Computed values

Crystal, Symmetry, Functional, Magnetization M [μB/atom]
tetragonal LiCu3Si, P4/nmm, DFT-r2SCAN, 0.00